* LaCuZn<sub>2</sub> in No. 160: WC (remark: doubtful: it includes the strain energy of another functional's geometry) formation energy -0.23 eV/atom